When Hg11Te12 (No. 25) is calculated with r²SCAN+rVV10, the density is 7.82 g/cm³, the energy above competing phases is 57 meV/atom, the cohesive energy is 1.76 eV/atom and the states at Fermi level is 0.25 per eV per atom. We ran DFT-LDA on NiTh2N (110) (No. 63) (no spin) and found that its surface energy is 1.37 J/m². We ran r²SCAN on interstitial H in Ti2Ga5Ge (Cmmm) and found that its binding energy of one added H atom is -0.93 eV, its volume that one added H atom takes up is 3.3 Å³ and its change of the cell's net moment with one H atom added is 0.00 μB. When Mg3YCa3LiSeS7 (No. 6) is calculated with r²SCAN, the binding energy of a hydrogen-like donor is 215.9 meV, the orbital radius of a hydrogen-like donor is 3.8 Å and the static permittivity that screens a point charge is 9.2. When Cd6Zr7Tc(BO3)14 (R-3) is calculated with HSE, the calculated band gap is 3.49 eV. When ordered In0.5Ga0.5Bi (No. 122) is calculated with r²SCAN+rVV10, the volume is 34.6 Å³ per atom. When BiSbSe3 (No. 160) is calculated with r²SCAN+rVV10, the volume is 28.2 Å³ per atom. When a nickel-on-copper substitution in AlBe2CuS4 (No. 31) is calculated with the study of a defect (r²SCAN, along one configuration coordinate), the room-temperature width of the acceptor's emission band is 0.31 eV and the defect's Huang-Rhys factor is 4.8. When W2Zr7Ge2C8 (0001) (No. 194) is calculated with DFT-LDA, the work function is 5.67 eV. We ran r²SCAN+rVV10 on SnAs2 (No. 205) and found that its density is 6.23 g/cm³, its energy above competing phases is 24 meV/atom, its cohesive energy is 3.23 eV/atom and its states at Fermi level is 0.29 per eV per atom. We ran r²SCAN on a neutral oxygen monovacancy in SiAs2O7 (No. 4) and found that its change of the net moment by a vacancy is 0.00 μB. We ran r²SCAN on Be31MoC16 (No. 217) and found that its net magnetic moment is 0.00 μB per atom.